| compound | space group | system | functional | remark | result |
|---|---|---|---|---|---|
| RuAl | Pm-3m | Mg on Ru's site | r2SCAN + defect scattering theory | not checked against measurements | dρ_0/dc (c → 0) 6.83 μΩ cm per at.% |
| ruthenium | P63/mmc | off-center substitutional O at the Ru site | r2SCAN + defect scattering theory | another form has nearly the same energy | Δρ0,avg/c in the dilute limit 7.68 μΩ cm per at.%; Δρ0,a/c in the dilute limit 8.14 μΩ cm per at.%; c-axis residual resistivity per atomic percent in the dilute limit 6.75 μΩ cm per at.% |
| cobalt monosilicide | P213 | Nb at the Si position (Nb_Si) | r2SCAN + defect scattering theory | not checked against measurements; only the initial slope, as a whole at.% may add far less; may not be converged with the cell's size | dρ_0/dc (c → 0) 90.8 μΩ cm per at.% |
| platinum silicide | Pnma | off-center substitutional O at the Pt site | r2SCAN + defect scattering theory | not checked against measurements; the crystal distorts easily, so it may depend on the cell | Δρ0,avg/c in the dilute limit 35.3 μΩ cm per at.% |
| rhodium | Fm-3m | substitutional Os impurity (Os_Rh) | r2SCAN + defect scattering theory | - | dρ_0/dc (c → 0) 0.957 μΩ cm per at.% |
| Al3Y | P63/mmc | Cl on Al's site | LAK + defect scattering theory | not checked against measurements | Δρ0,avg/c in the dilute limit 53.3 μΩ cm per at.% |
| rhodium aluminide | Pm-3m | off-center substitutional O at the Rh site | PBEsol + defect scattering theory | not checked against measurements | dρ_0/dc (c → 0) 17.8 μΩ cm per at.% |
| Cu2Al3 | P-3m1 | off-center substitutional N at the Cu site | r2SCAN + defect scattering theory | not checked against measurements | Δρ0,avg/c in the dilute limit 31.3 μΩ cm per at.%; Δρ0,a/c in the dilute limit 28.0 μΩ cm per at.%; c-axis residual resistivity per atomic percent in the dilute limit 37.9 μΩ cm per at.% |
| scandium trialuminide | Pm-3m | Zn at the Sc position (Zn_Sc) | LAK + defect scattering theory | not checked against measurements | dρ_0/dc (c → 0) 18.2 μΩ cm per at.% |
| tungsten disilicide | I4/mmm | Pt at the W position (Pt_W) | PBEsol + defect scattering theory | not checked against measurements; only the initial slope, as a whole at.% may add far less | Δρ0,avg/c in the dilute limit 105 μΩ cm per at.% |
| dizirconium silicide | I4/mcm | off-center substitutional Cl at the Zr site | LAK + defect scattering theory | not checked against measurements | Δρ0,avg/c in the dilute limit 74.0 μΩ cm per at.% |
| HfAl | Cmcm | off-center substitutional Cl at the Hf site | PBEsol + defect scattering theory | not checked against measurements | Δρ0,avg/c in the dilute limit 38.8 μΩ cm per at.% |